Computed values

InGaZnO₄ in a low-density amorphous state at 5.53 g/cm³, Ga atom (bonded to 4 O; 3.83 Å from the defect) at an O vacancy (charge 0; the missing O was bonded to 1 Ga and 2 Zn; nearest metals Zn at 1.7 Å, Ga at 1.9 Å, Zn at 2.5 Å, Zn at 3.3 Å and Ga at 3.8 Å)
functional: LAK on r2SCAN geometries
remark: such values missed their lab check; a learned potential made the glass; it may ionize in a larger cell
⁷¹Ga C_Q: -9.5 MHz